| Compound | Symmetry | Case | Method | Surface energy [J/m2] |
|---|---|---|---|---|
| D019 MoRh3 | P63/mmc | (20-21) facet | r2SCAN | 2.73 |